Calculated properties

Task: estimate the r²SCAN with HSE06 band edges result for an Er3Si5/Si(111) Schottky contact, with interfacial B (remark: this method failed its lab check; 4f levels left out).
Answer: electron Schottky barrier 0.15 eV and hole Schottky barrier 0.97 eV

Q: What does r²SCAN+rVV10 with HSE06 band edges give for a film of RuAl(110) on ThO2(111)?
A: The electron Schottky barrier is 2.25 eV.

Q: What does r²SCAN+rVV10 with HSE06 band edges give for the I4/mmm ZrAl3(001)/Fm-3m NaF(100) interface (remark: this method failed a lab check: a barrier's change between two metals on one substrate)?
A: The electron Schottky barrier is 1.79 eV and the hole Schottky barrier is 7.05 eV.

Task: estimate the r²SCAN with HSE06 band edges result for a Fe5Si3/ZnO(0001) Schottky contact (remark: this method failed its lab check).
Answer: electron Schottky barrier -0.33 eV and hole Schottky barrier 2.82 eV

Task: estimate the r²SCAN with HSE06 band edges result for a Ga/GaSb(001) Schottky contact (remark: this method failed a lab check: a barrier's change between two contacts on one III–V crystal; this method failed a lab check: a barrier's change between two nitrides or other such compounds on Si or Ge).
Answer: electron Schottky barrier 0.50 eV and hole Schottky barrier 0.03 eV
Experiment gives Ga on GaSb a Schottky barrier for electrons of 0.47 eV (single crystal, (110) face, in situ cleaved, n-type, UPS).

Q: What does r²SCAN+rVV10 with HSE06 band edges give for a film of Cu3Au(111) on SrO(001)?
A: The electron Schottky barrier is 2.70 eV.

Q: What does r²SCAN+rVV10 with HSE06 band edges give for the P63/mmc Lu(10-11)/Pm-3m Ca3SnO(110) interface (remark: this method failed a lab check: a barrier's change between two metals on one substrate)?
A: The electron Schottky barrier is 0.43 eV and the hole Schottky barrier is -0.19 eV.

Task: estimate the r²SCAN+rVV10 with HSE06 band edges result for the I4/mmm WSi2(101)/P63/mmc LaSeF(10-10) interface (remark: this method failed a lab check: a barrier's change between two metals on one substrate).
Answer: electron Schottky barrier 0.66 eV and hole Schottky barrier 1.79 eV

Q: What does r²SCAN with HSE06 band edges give for NbC on In2AsP(110) (remark: this method failed a lab check: a barrier's change between two contacts on one III–V crystal; this method failed a lab check: a barrier's change between two nitrides or other such compounds on Si or Ge)?
A: The electron Schottky barrier is -0.41 eV and the hole Schottky barrier is 1.16 eV.

Task: estimate the r²SCAN+rVV10 with HSE06 band edges result for Ccce AuSn4(010) on P41212 TeO2(101) (remark: this method failed a lab check: a barrier's change between two metals on one substrate).
Answer: electron Schottky barrier 1.17 eV and hole Schottky barrier 2.95 eV

Task: estimate the r²SCAN+rVV10 with HSE06 band edges result for the P4/mmm FePt(100)/C2/m Y2Si2O7(110) interface (remark: this method failed a lab check: a barrier's change between two metals on one substrate).
Answer: electron Schottky barrier 1.76 eV and hole Schottky barrier 4.85 eV

Q: What does r²SCAN with HSE06 band edges give for ScRh3 on ZnO(000-1) (remark: this method failed its lab check)?
A: The electron Schottky barrier is -0.32 eV and the hole Schottky barrier is 2.82 eV.

Q: What does HSE06 give for N in place of Si at the interface of Y3Si5(0001) on Si(111) (1.3×10¹⁴ per cm²) (remark: another sort of site lies lower; a lone dopant may differ; an idealized interface; the same calculation in r2SCAN failed its lab check)?
A: The n-type SBH is 0.19 eV and the Φ_Bp is 0.96 eV.

Q: What does r²SCAN+rVV10 with HSE06 band edges give for the Pnma NiSi(011)/P-3m1 ZrSe2(0001) interface (remark: this method failed a lab check: a barrier's change between two metals on one substrate)?
A: The electron Schottky barrier is 0.15 eV and the hole Schottky barrier is 0.70 eV.

Q: What does r²SCAN+rVV10 with HSE06 band edges give for Pm-3m NbRh3(111) on P21/c ZrO2(110) (remark: this method failed a lab check: a barrier's change between two metals on one substrate)?
A: The electron Schottky barrier is 1.72 eV and the hole Schottky barrier is 3.49 eV.

Task: estimate the r²SCAN with hybrid band edges result for the a-PrYO3/4H-SiC insulator-semiconductor interface (remark: a learned potential made the glass; this method failed a lab check: barrier for electrons; 4f levels left out).
Answer: conduction band step from 4H-SiC to PrYO3 0.082 eV

Task: estimate the r²SCAN with hybrid band edges result for the a-AlTaO4/GaAs insulator-semiconductor interface (remark: a learned potential made the glass; this method failed its lab check).
Answer: conduction band step from GaAs to AlTaO4 1.61 eV and valence band step from AlTaO4 to GaAs 3.52 eV

Q: What does r²SCAN with HSE06 band edges give for a Ga/CdSe(10-10) Schottky contact (remark: this method failed a lab check: a barrier's change between two contacts on one III–V crystal; this method failed a lab check: a barrier's change between two nitrides or other such compounds on Si or Ge)?
A: The electron Schottky barrier is -0.18 eV and the hole Schottky barrier is 1.59 eV.

Q: What does r²SCAN with HSE06 band edges give for a TiZn2/β-Ga2O3(001) Schottky contact (remark: this method failed its lab check)?
A: The electron Schottky barrier is 0.04 eV and the hole Schottky barrier is 4.14 eV.

Q: What does r²SCAN with HSE06 band edges give for Hf5Sn3 on Si(111) (remark: this method failed its lab check)?
A: The electron Schottky barrier is 0.43 eV and the hole Schottky barrier is 0.69 eV.

Q: What does r²SCAN+rVV10 with HSE06 band edges give for I4/mmm Mn3Ga(112) on P63/mmc SrAgP(10-12) (remark: this method failed a lab check: a barrier's change between two metals on one substrate)?
A: The electron Schottky barrier is 0.82 eV and the hole Schottky barrier is 0.13 eV.

Task: estimate the r²SCAN with HSE06 band edges result for a Gd/CdTe(110) Schottky contact (remark: this method failed a lab check: a barrier's change between two contacts on one III–V crystal; this method failed a lab check: a barrier's change between two nitrides or other such compounds on Si or Ge; 4f levels left out).
Answer: electron Schottky barrier -0.10 eV and hole Schottky barrier 1.35 eV

Task: estimate the r²SCAN+rVV10 with HSE06 band edges result for the Pnnm CuSe2(010)/I4/mcm Ba3SiO5(112) interface (remark: this method failed a lab check: a barrier's change between two metals on one substrate).
Answer: electron Schottky barrier 4.45 eV and hole Schottky barrier 0.49 eV

Task: estimate the r²SCAN+rVV10 with HSE06 band edges result for the Pm-3m PrMg(110)/Pmn21 AgCd2GaS4(100) interface (remark: this method failed a lab check: a barrier's change between two metals on one substrate; 4f levels left out).
Answer: electron Schottky barrier 0.06 eV and hole Schottky barrier 2.17 eV